Computed values

BiTaNa₂O₆ (R3, rhombohedral), biaxial ε_∥ = +1.6%, (0001) plane
functional: DFT-PBEsol
lowest ω_opt(Γ) (< 0 if imaginary): 53.12 cm⁻¹
one-third of the trace of the high-frequency dielectric tensor: 6.222
polarization-averaged long-wavelength refractive index: 2.494